Simulation summary

At the DD-PBE0 on HSE06 geometries level, the Mo_In–V_In complex in bixbyite indium oxide (Ia-3) (charge +1, spin 1/2, on the In site with 6 O at a mean 2.18 Å and the In site with 6 O at a mean 2.19 Å, about C1 symmetry, nucleus: In with 6 O at 2.11 to 2.27 Å, 2.22 Å from the atom with the most spin) (remark: this charge is never the stable one; the sign means little, as η is near 1) shows a ¹¹⁵In nuclear quadrupole coupling constant of 186 MHz.